C_Si + H near the 4H-SiC/SiO2 interface (polar faces), 3.2 Å deep in 4H-SiC, interface 1, Si-face (0001) 4H-SiC/SiO2 / r2SCAN (remark: one site in one model; not checked against measurements) / binding energy (positive if bound) relative to interstitial H 7.0 Å into the 4H-SiC (Fermi level at the CBM of 4H-SiC) 1.92 eV